Compound; Space group; System; Theory; Remark; Result
gas-phase dissociative ionization e⁻ + CrO2Et2 → Cr(O)Et2 + O⁺ + 2 e⁻; -; -; CCSD(T)//ωB97X-D3(BJ); "not checked against measurements; some of this molecule's thresholds have a large triples correction"; 0 K thermochemical limit for the reaction 19.27 eV
diamond cubic Si; Fd-3m; In on Si's site next to Te on Si's site, charge 0, spin 1/2, about C3v symmetry, nucleus: In with 3 Si at 2.50 Å and 1 Te at 2.85 Å, part of the defect, 4.35 Å from the atom with the most spin; DD-PBE0 on HSE06 geometries; the cell is far too small for this state; Voronoi spin population of the atom 0.012 electrons
Y:HfO2 in the antipolar Pbca phase with 6.25% cation-site substitution and compensating vacancies on 1.56% of the O sublattice, dopants filling adjacent polar-phase (001) cation planes in turn; -; stress-free, Hf30Y2O63 cell; HSE06 on r2SCAN+rVV10 geometries; not checked against measurements; relative energy with respect to the ferroelectric Pca2_1 phase -12.5 meV per formula unit
hydroxylated monoclinic HfO2(-111), with 2.3 terminal OH and 2.3 bridging OH per nm², then modified (OH replaced by F: 4.6 per nm²); -; recoil ejection of HfF from the surface, kick along the outward normal to the group HfF as a whole with ligands that it shared with its neighbours, which has 5 Hf-O, 1 Hf-F and 1 F-Hf bonds to the surface and whose Hf lies 1.19 Å below the highest atom, 1.31 nm² cell at 0 K, one trajectory after a recoil of 19.54 eV, the departing fragment being the kicked atoms with any ligands that hung on them, less any that have broken away; r2SCAN molecular dynamics; may be off, as the trajectory didn't conserve energy well; "backward pull on the departing fragment at 13.5 fs 6.64 eV/Å; backward pull on the departing fragment at 24.76 fs 7.34 eV/Å; backward pull on the departing fragment at 39.91 fs 6.80 eV/Å; backward pull on the departing fragment at 57.35 fs 6.67 eV/Å; backward pull on the departing fragment at 78.63 fs 6.74 eV/Å; backward pull on the departing fragment at 112.2 fs -4.07 eV/Å"
amorphous oxide of Ga and Zn in the atomic ratio 1:1; -; "Zn atom (bonded to 4 O; 3.33 Å from the defect) at interstitial H (charge -1; as a hydroxyl; nearest metals Zn at 2.4 Å, Ga at 2.4 Å, Zn at 2.4 Å, Zn at 2.6 Å and Ga at 3.2 Å)"; r²SCAN; "not checked against measurements; a learned potential made the glass; metals trap two of the electrons; includes a lasting rearrangement of the glass; without the cell's charged background, about 0.2 eV higher per unit of positive charge; with the core hole its sign may differ"; "Zn 1s binding energy shift in the initial-state approximation, relative to the Zn mean in the pristine film 0.28 eV; initial-state chemical shift of the Zn 1s XPS binding energy from the same atom's defect-free value -0.20 eV"
alpha-Al2O3; R-3c; H–C complex (H_i–C_O), net spin 1 μB at charge +2 and 0 μB at charge +1, in a metastable form at charge +2; HSE06 + one-dimensional multiphonon theory; "one charge is never the lowest (negative U); such values missed their lab check badly, and real capture can be far faster"; "σ_p(T = 300 K) for direct multiphonon capture of a hole at a defect of charge +1 2.7e-18 cm²; σ_p(T = 150 K) for direct multiphonon capture of a hole at a defect of charge +1 3.7e-19 cm²; σ_p(T = 450 K) for direct multiphonon capture of a hole at a defect of charge +1 6.5e-18 cm²; hole trapping coefficient at room temperature via direct multiphonon emission, trap charge state +1 prior to capture 2.2e-11 cm³/s; thermal activation energy of σ_p near 300 K, hole capture by the defect in charge state +1 0.06 eV"
amorphous oxide of Ga and Zn in the atomic ratio 1:2; -; "Zn atom (bonded to 4 O; 3.31 Å from the defect) at an O vacancy (charge +2; the missing O was bonded to 1 Ga and 2 Zn; nearest metals Zn at 2.3 Å, Zn at 2.6 Å, Ga at 2.9 Å, Zn at 3.1 Å and Zn at 3.1 Å)"; HSE06 on r2SCAN geometries; "such values missed their lab check; a learned potential made the glass"; ⁶⁷Zn quadrupole coupling constant (C_Q) 19.6 MHz
amorphous InGaZnO_x (In/Ga/Zn molar ratio 2/1/1); -; "O atom (neighbours Zn at 2.04 Å (which has 4 O), Zn at 2.10 Å (4 O), In at 2.15 Å (5 O), In at 2.16 Å (5 O); 3.14 Å from the defect) at an O vacancy with one H 2.0 Å away (charge 0; as H on metal; the missing O was bonded to 2 In and 2 Zn; the metals nearest to the vacant site are In at 2.1 Å, In at 2.2 Å, Zn at 2.2 Å, Zn at 2.4 Å and Zn at 3.4 Å)"; HSE06 on r2SCAN geometries; "not checked against measurements; a learned potential made the glass; it may ionize in a larger cell; this form is never the stable one in HSE06"; "contact hyperfine parameter for O-17 -65.1 MHz; principal ¹⁷O HFCC (smallest in magnitude) -56.9 MHz; intermediate-magnitude principal value of the ¹⁷O hyperfine tensor -57.2 MHz; ¹⁷O hyperfine tensor eigenvalue of greatest magnitude -81.2 MHz"
rhombohedral AlLaO3; R-3c; Ar interstitial (Ar_i); r²SCAN; -; "r_min(Ar–Al), charge state q = +2 2.24 angstrom; r_min(Ar–O), charge state q = 0 2.31 angstrom"
the gas-phase protolysis SiBrI3 + HI → SiI4 + HBr; -; -; CCSD(T)//ωB97X-D3(BJ); -; Δ_rH(298 K) 6.8 kJ/mol
otherwise clean Ge(001)-2×1, with one Ga atom as the first atom's partner in its dimer; -; reaction Cl* + H* → HCl(g) (recombinative desorption) at neighbouring atoms of two dimers in one row (Ge-Cl and Ge-H), 2.56 nm² cell; transition-state theory on rev-vdW-DF2//r2SCAN+rVV10; "r2SCAN+rVV10 missed its lab check on barriers; the saddle may be that of another motion"; "log10 of k in 1/s for the activated step at a temperature of 300 °C 0.5; log10 of k in 1/s for the activated step at a temperature of 400 °C 2.6; log10 of k in 1/s for the activated step at a temperature of 500 °C 4.1"
hydroxylated bixbyite In2O3(111), with 3.4 bridging OH per nm²; -; reaction OH* + phenol → OPh* + H2O (surface group's replacement), 1.78 nm² cell; r2SCAN+rVV10; the product isn't quite the equation's; change in the reaction energy on including ZPE, for separated reactants going to separated products -0.09 eV
bond-breaking step IrH(PF3)4* → Ir(PF3)4* + hydrogen adatom on iridium (111) with a preadsorbed PF3 density of 1.9 nm⁻²; -; 1.61 nm² cell; RPBE//rev-vdW-DF2; "an adsorbed state may be short-lived; only a state on top of the layer, and a chemisorbed one may have been missed; no saddle, as the path falls straight to the products; further bonds break past the saddle; the reactant is unbound in this method, so this means little"; E_max(proposed path) − E(adsorbed reactant) 1.39 eV
F on O's site in amorphous In-Zn oxide (In:Zn = 1:2); -; at an O site originally bonded to Zn at 1.88 Å, Zn at 1.92 Å, Zn at 1.94 Å, Zn at 2.12 Å; DD-PBE0; "a learned potential made the glass; not checked against measurements; one site in one model"; Fermi level, counted upwards from the conduction band minimum, at which the ion takes two electrons and parts into a neutral O vacancy and a distant ion (charge +1) 0.40 eV
amorphous InGaZnO_x (In/Ga/Zn molar ratio 3/1/1); -; "O atom (neighbours Ga at 1.94 Å (which has 4 O), Zn at 2.06 Å (4 O), In at 2.20 Å (5 O), In at 2.40 Å (5 O); 2.63 Å from the defect) at an O vacancy (charge +2; the missing O was bonded to 3 In; nearest metals In at 2.2 Å, In at 2.5 Å, In at 3.1 Å, Ga at 3.5 Å and In at 3.5 Å)"; r²SCAN; "such values missed their lab check; a learned potential made the glass; the sign means little, as η is near 1"; "C_Q(¹⁷O) 3.46 MHz; quadrupolar asymmetry parameter η_Q 0.90"
heavily zirconium-doped GaN (P63mc, 6.25% of the gallium replaced, 2.7×10²¹ dopant atoms/cm³); -; periodic array of neutral dopants, at the undoped r2SCAN lattice; r²SCAN; "not checked against measurements; dopant states pin the Fermi level, so the carrier count is an estimate"; Δ_SOC(E_F − E_C) for the undoped host with rigid bands at the same electron concentration n 0.001 eV
gaseous Cr(CO)4(OH2); -; name: aquatetracarbonylchromium; binary-encounter-Bethe (BEB) theory on G0W0 levels//ωB97X-D3(BJ); not checked against measurements; "ionization rate constant K_iz for Maxwellian electrons at T_e = 2 eV 9.7e-16 m³/s; ionization rate constant K_iz for Maxwellian electrons at T_e = 3 eV 5.1e-15 m³/s; ionization rate constant K_iz for Maxwellian electrons at T_e = 5 eV 2.6e-14 m³/s; ionization rate constant K_iz for Maxwellian electrons at T_e = 10 eV 1.3e-13 m³/s"
SiClI(ads) → SiCl(ads) + I(ads) on NiSi(010) (Ni/Si termination, b < a < c); -; -; optB88-vdW//rev-vdW-DF2; the same calculation in rev-vdW-DF2 missed its lab check; intrinsic activation energy of the surface step, from the adsorbed reactant 0.23 eV
clean rhodium (111) surface; -; ordered monolayer of the thiol C11H24S (R-SH → RS* + ½ H2, R = undecyl); rev-vdW-DF2; this kind of calculation missed its lab check; packing density with the lowest energy per molecule among 4.02, 4.6 and 5.36 4.02 molecules/nm²
the reaction Ta(CH3)3Cl2(g) → 3/5 TaC(s) + 3/20 C(s) + 2/5 TaCl5(g) + 9/4 CH4(g); -; -; RPBE//rev-vdW-DF2; this method missed its lab check, putting depositions too far uphill; "ZPE-uncorrected reaction energy (electronic energies only) -2.28 eV; reaction free energy at 200 °C with each gas at 1 bar -3.01 eV; reaction free energy at 300 °C with each gas at 1 bar -3.16 eV; reaction free energy at 400 °C with each gas at 1 bar -3.29 eV"
α-cristobalite SiO2(101) with 4.9 single silanols per nm²; -; "reaction Y-O-H* + Ti(OMe)4 → Y-O-Ti(OMe)3* + MeOH (next cycle's ligand exchange; following O-H* + YCp3 → O-Y(C5H5)2* + CpH and then O-Y(C5H5)2* + H2O → O-Y(C5H5)(OH)* + CpH and then O-Y(C5H5)(OH)* + H2O → O-Y(OH)2* + CpH; the grafted Y is bonded to three O and one OH of the surface), 1.63 nm² cell"; RPBE//r2SCAN+rVV10; "not checked against measurements; a surface group had already gained or lost an atom, unlike in the equation; the reference surface relaxed to a lower form; the starting fragment isn't quite the equation's"; "E_ads before reaction (negative = bound) -0.47 eV; net energy change from isolated reactants to isolated products -0.19 eV; E(separated products) − E(separated reactants) at the best site found -0.26 eV; reaction energy ΔE_r before product desorption, referenced to the separated reactants -0.17 eV; gaseous product desorption energy -0.02 eV"
SiO2/4H-SiC(11-20); -; "C atom (bonded to 3 Si at 1.78 to 1.81 Å; 2.0 Å from the defect's centre; 5.4 Å into the 4H-SiC from the interface) at a Si vacancy (charge -2; spin moment 2 μB; 3.8 Å into the 4H-SiC from the interface) in a stack"; HSE; one small model of the interface; ground-state intrinsic atomic orbital (IAO) charge on the carbon atom -1.12 e
zinc-blende GaAs; F-43m; interstitial Ir, in its lowest form at each charge; HSE; -; "relaxation volume of the defect with charge 0 18.1 Å^3; min. slope of formation energy vs. (001) biaxial tensile strain across orientational variants of the defect, charge 0 -115 meV/%; max. slope of formation energy vs. (001) biaxial tensile strain across orientational variants of the defect, charge 0 -77 meV/%; dE_f/dε for uniaxial stress ∥ [110] (ε > 0 in tension, q = 0, min. over orientations) -71 meV/%; strain sensitivity of the defect formation energy under [110] uniaxial tensile stress, signed maximum over orientations (q = 0) -21 meV/%"
clean platinum (111) surface; -; ordered monolayer of the carboxylic acid C12H25NO2 (R-COOH → RCOO* + ½ H2, R = 11-aminoundecyl), 5 molecules per nm², 1 per cell; r2SCAN+rVV10 on rev-vdW-DF2 geometries; "this kind of calculation missed its lab check; such changes were mostly too negative"; WF shift vs. uncoated substrate -2.31 eV
MoSi2; I4/mmm; (001) cleavage through a layer of substitutional Se on Si sites, C11b structure, 2.44 Se per nm² or 1 per 4 primitive cells of the plane, neutral cell, cut between atomic planes 1.33 Å apart, with Si outermost on both sides, with Se on the relaxed surface after cleaving; r²SCAN; -; "Bader charge on Se -0.53 e; nearest Se–Mo separation 2.683 angstrom; height h_Se above the highest host surface atom 0.29 angstrom"
wurtzite GaN; P63mc; B on Ga's site next to interstitial N, charge +3, Cs symmetry, local vibrational mode: the 8th highest of 13, mostly of atoms other than the defect's N and B, in a phonon gap; r²SCAN; -; "modal KE fraction (N neighbour, 1.46 Å from defect B) 0.51; modal KE fraction (N neighbour, 1.45 Å from defect B) 0.11; fraction of the mode's kinetic energy on a nearby N atom 0.09; KE(defect B)/KE(mode) 0.05"
amorphous InGaZnO_x (In/Ga/Zn molar ratio 10/1/1); -; "In atom (bonded to 6 O; 3.37 Å from the defect) at an O vacancy holding two H (charge 0; as two H on metals; the missing O was bonded to 3 In and 1 Ga; nearest metals Ga at 1.8 Å, In at 2.3 Å, In at 2.4 Å, In at 2.5 Å and In at 3.6 Å)"; r²SCAN; "such values missed their lab check, which had only other elements; a learned potential made the glass; includes a lasting rearrangement of the glass"; "¹¹⁵In NMR quadrupolar coupling parameter C_Q -428 MHz; quadrupolar asymmetry parameter η_Q 0.37"
amorphous InGaZnO_x (In/Ga/Zn molar ratio 2/3/1); -; O atom (neighbours Ga at 1.83 Å (which has 4 O), Zn at 1.93 Å (4 O), Zn at 2.02 Å (4 O), Zn at 2.19 Å (5 O)), defect-free, quenched sample 2, 1 eV broadening, energy scale calibrated to ZnO's measured peak; r2SCAN with a full core hole; "such values missed their lab check; a learned potential made the glass"; "leading-edge position of the O K-edge XAS at σ_abs = 0.25 Mb 532.72 eV; centroid energy of the O K-edge absorption spectrum between 528 and 548 eV 538.37 eV; X-ray absorption peak energy E_p (O K edge, 1st of 2 peaks) 535.4 eV; O K-edge XAS peak position (peak 2 of 2) 543.3 eV"
reaction of InFI2 with HI to form InI3 and HF in the gas phase; -; -; ωB97M-V//ωB97X-D3(BJ); -; "Δ_rH(298 K) -77.0 kJ/mol; ΔG_r at 1 bar and 100 °C -69.4 kJ/mol; ΔG_r at 1 bar and 200 °C -67.0 kJ/mol; ΔG_r at 1 bar and 300 °C -64.6 kJ/mol; ΔG_r at 1 bar and 400 °C -62.1 kJ/mol"
zinc-blende InSb; F-43m; Ba on In's site; r2SCAN+rVV10; -; "r_min(Ba–Sb), charge state q = +1 3.25 angstrom; Ba dopant offset from the lattice site at q = +1 1.55 angstrom"
gas-phase SiH4 activation by RhH(PF3)3 through oxidative addition to yield RhH2(SiH3)(PF3)3; -; -; transition-state theory with Eckart tunneling on PBE0-D3(BJ)//ωB97X-D3(BJ); "the same calculation in ωB97M-V missed its lab check on rates; a far lower saddle may exist; overstated, as the saddle lies below the reactants; may be far slower at low pressure"; "log10(k_∞/cm³ molecule⁻¹ s⁻¹) at 100 °C -9.4; log10(k_∞/cm³ molecule⁻¹ s⁻¹) at 200 °C -9.5; log10(k_∞/cm³ molecule⁻¹ s⁻¹) at 300 °C -10.0; log10(k_∞/cm³ molecule⁻¹ s⁻¹) at 400 °C -10.4"
C2 on Al/Rh-terminated RhAl(110) with 15.8 preadsorbed Al atoms/nm²; -; 1.01 nm² cell; r2SCAN+rVV10//rev-vdW-DF2; "the same calculation in rev-vdW-DF2 missed its lab check on clean surfaces; the surface itself rearranges"; "E_f (vs. CH4(g), H2(g)) 4.71 eV; adsorption energy relative to that on the clean surface (positive = destabilized) 0.75 eV"